| compound | symmetry | case | method | remark | result |
|---|---|---|---|---|---|
| AlMg2AgTe4 | No. 121 | silver-on-magnesium antisite defect | r2SCAN+rVV10 with HSE06 band edges | further charges may be stable | number of unpaired electrons per defect of charge 0 1; number of unpaired electrons per defect of charge -1 0.00 |
| α-quartz silica | No. 154 | interstitial silver | r2SCAN with HSE06 band edges | further charges may be stable | number of unpaired electrons per defect of charge +2 1; number of unpaired electrons per defect of charge +1 0.00; number of unpaired electrons per defect of charge -1 0.00 |
| barium zirconium borate | No. 148 | vanadium at the zirconium position | r2SCAN with HSE06 band edges | - | number of unpaired electrons per defect of charge +1 0.00; number of unpaired electrons per defect of charge 0 1; number of unpaired electrons per defect of charge -1 2; number of unpaired electrons per defect of charge -2 3 |
| cubic zinc selenide | - | arsenic at the selenium position | r2SCAN with HSE06 band edges | further charges may be stable | number of unpaired electrons per defect of charge 0 1; number of unpaired electrons per defect of charge -1 0.00 |
| perovskite GaYO3 | - | oxygen self-interstitial | r2SCAN with HSE06 band edges | - | number of unpaired electrons per defect of charge +2 0.00; number of unpaired electrons per defect of charge +1 1; number of unpaired electrons per defect of charge 0 0.00; number of unpaired electrons per defect of charge -2 0.00 |
| ordered AgAlTe0.5S1.5 | No. 5 | tellurium-on-sulfur antisite defect, 4c (0.25, 0.29, 0.7) | r2SCAN with HSE06 band edges | - | number of unpaired electrons per defect of charge +1 1; number of unpaired electrons per defect of charge 0 0.00 |
| Au3K3Sb2 | No. 166 | interstitial hydrogen | r2SCAN+rVV10 with HSE06 band edges | - | number of unpaired electrons per defect of charge +1 0.00; number of unpaired electrons per defect of charge 0 1; number of unpaired electrons per defect of charge -1 0.00 |
| ordered Cu3Ta0.5Nb0.5Se4 | No. 216 | tungsten at the niobium position | r2SCAN with HSE06 band edges | further charges may be stable | number of unpaired electrons per defect of charge +1 0.00; number of unpaired electrons per defect of charge 0 1 |
| WO3 | P21/c | Si on W's site | r2SCAN with HSE06 band edges | - | number of unpaired electrons per defect of charge +1 1; number of unpaired electrons per defect of charge 0 0.00; number of unpaired electrons per defect of charge -2 0.00 |
| scandium tellurate | No. 136 | tellurium vacancy defect | r2SCAN with HSE06 band edges | - | number of unpaired electrons per defect of charge -4 0.00; number of unpaired electrons per defect of charge -6 0.00 |
| ordered Mg0.25Zn0.75O | No. 8 | lithium at the magnesium position | r2SCAN with HSE06 band edges | further charges may be stable | number of unpaired electrons per defect of charge 0 1; number of unpaired electrons per defect of charge -1 0.00 |
| auric oxide | No. 43 | interstitial hydrogen | r2SCAN with HSE06 band edges | further charges may be stable | number of unpaired electrons per defect of charge +1 0.00; number of unpaired electrons per defect of charge 0 1 |